When ZrVAs [I4/mmm] is calculated with r2SCAN, the electrons per atom (filled shells, As 4p) is 3.8 and the band centre from the Fermi level (filled shells, As 4p) is -4.63 eV.
We ran r2SCAN on Nb2RhCu [P4/mmm] and found that its electrons per atom (filled shells, Nb 4d) is 4.3, its band centre from the Fermi level (filled shells, Nb 4d) is -2.37 eV, its electrons per atom (filled shells, Rh 4d) is 8.3, its band centre from the Fermi level (filled shells, Rh 4d) is -3.07 eV, its electrons per atom (filled shells, Cu 3d) is 9.6 and its band centre from the Fermi level (filled shells, Cu 3d) is -3.38 eV.
When YScMgAl [F-43m] is calculated with r2SCAN, the electrons per atom (filled shells, Y 4d) is 2.6, the band centre from the Fermi level (filled shells, Y 4d) is -1.63 eV, the electrons per atom (filled shells, Sc 3d) is 1.9, the band centre from the Fermi level (filled shells, Sc 3d) is -1.19 eV, the electrons per atom (filled shells, Al 3p) is 2.8 and the band centre from the Fermi level (filled shells, Al 3p) is -1.95 eV.
We ran r2SCAN on ordered Mg$_{0.5}$Zn$_{0.5}$S [P3m1] and found that its electrons per atom (filled shells, Zn 3d) is 10, its band centre from the valence band top (filled shells, Zn 3d) is -5.68 eV, its electrons per atom (filled shells, S 3p) is 5.4 and its band centre from the valence band top (filled shells, S 3p) is -1.90 eV.
When Mg$_2$Cu$_7$Al$_{12}$ [P-6] is calculated with r2SCAN, the electrons per atom (filled shells, Cu 3d) is 9.7, the band centre from the Fermi level (filled shells, Cu 3d) is -4.22 eV, the electrons per atom (filled shells, Al 3p) is 2.4 and the band centre from the Fermi level (filled shells, Al 3p) is -4.29 eV.
When Ba$_2$MgAu$_4$Ge$_3$ [P-4m2] is calculated with r2SCAN, the electrons per atom (filled shells, Ba 5p) is 6.0, the band centre from the Fermi level (filled shells, Ba 5p) is -13.53 eV, the electrons per atom (filled shells, Au 5d) is 9.7, the band centre from the Fermi level (filled shells, Au 5d) is -4.92 eV, the electrons per atom (filled shells, Ge 4s) is 1.7 and the band centre from the Fermi level (filled shells, Ge 4s) is -8.39 eV.
We ran r2SCAN+rVV10 on Tl8SI3Cl3 [R-3m] and found that its electrons per atom (filled shells, Tl 6s) is 1.9, its band centre from the valence band top (filled shells, Tl 6s) is -4.26 eV, its electrons per atom (filled shells, Tl 6p) is 0.9, its electrons per atom (filled shells, S 3p) is 4.6, its band centre from the valence band top (filled shells, S 3p) is -1.59 eV and its electrons per atom (filled shells, I 5p) is 5.2.
We ran r2SCAN on YCuSnSeS$_2$ [Cmcm] and found that its electrons per atom (filled shells, Y 4d) is 1.9, its electrons per atom (filled shells, Cu 3d) is 9.7, its band centre from the valence band top (filled shells, Cu 3d) is -2.15 eV, its electrons per atom (filled shells, Sn 5s) is 1.9, its band centre from the valence band top (filled shells, Sn 5s) is -5.80 eV and its electrons per atom (filled shells, Sn 5p) is 1.5.
When SrAgF$_5$ [C2/c] is calculated with r2SCAN, the electrons per atom (filled shells, Ag 4d) is 8.9, the band centre from the valence band top (filled shells, Ag 4d) is -3.87 eV, the electrons per atom (filled shells, F 2p) is 5.7 and the band centre from the valence band top (filled shells, F 2p) is -2.61 eV.
When Ra$_2$AmB$_6$O$_{12}$ [R-3] is calculated with r2SCAN, the electrons per atom (filled shells, O 2p) is 4.4 and the band centre from the Fermi level (filled shells, O 2p) is -7.16 eV.
When Th2CoC [Cmcm] is calculated with r2SCAN, the electrons per atom (filled shells, C 2p) is 3.1 and the band centre from the Fermi level (filled shells, C 2p) is -1.89 eV.
When ZrPd$_9$Au$_2$ [P4/mmm] is calculated with r2SCAN, the electrons per atom (filled shells, Zr 4d) is 2.7, the band centre from the Fermi level (filled shells, Zr 4d) is -3.14 eV, the electrons per atom (filled shells, Pd 4d) is 9.3, the band centre from the Fermi level (filled shells, Pd 4d) is -2.51 eV, the electrons per atom (filled shells, Au 5d) is 9.7 and the band centre from the Fermi level (filled shells, Au 5d) is -4.05 eV.
We ran r2SCAN on Nb2MnRh3 [Cmmm] and found that its electrons per atom (filled shells, Nb 4d) is 4.1, its band centre from the Fermi level (filled shells, Nb 4d) is -2.96 eV, its electrons per atom (filled shells, Mn 3d) is 5.5, its band centre from the Fermi level (filled shells, Mn 3d) is -2.91 eV, its electrons per atom (filled shells, Rh 4d) is 8.3 and its band centre from the Fermi level (filled shells, Rh 4d) is -3.14 eV.
When C7H8ClN3O4S2 [P21] is calculated with r2SCAN+rVV10, the electrons per atom (filled shells, C 2p) is 2.7, the band centre from the valence band top (filled shells, C 2p) is -5.54 eV, the electrons per atom (filled shells, H 1s) is 0.6, the band centre from the valence band top (filled shells, H 1s) is -6.97 eV, the electrons per atom (filled shells, O 2p) is 4.8 and the band centre from the valence band top (filled shells, O 2p) is -3.94 eV.
When Lu5In3O [I4/mcm] is calculated with r2SCAN, the electrons per atom (filled shells, In 5p) is 2.6, the band centre from the Fermi level (filled shells, In 5p) is -1.87 eV, the electrons per atom (filled shells, O 2p) is 4.8 and the band centre from the Fermi level (filled shells, O 2p) is -6.25 eV.
When La$_4$Sb$_2$AsS [P2/m] is calculated with r2SCAN+rVV10, the electrons per atom (filled shells, La 5d) is 2.0, the electrons per atom (filled shells, La 4f) is 0.2, the band centre from the Fermi level (filled shells, La 4f) is -1.97 eV, the electrons per atom (filled shells, Sb 5s) is 1.5, the band centre from the Fermi level (filled shells, Sb 5s) is -8.97 eV and the electrons per atom (filled shells, Sb 5p) is 3.7.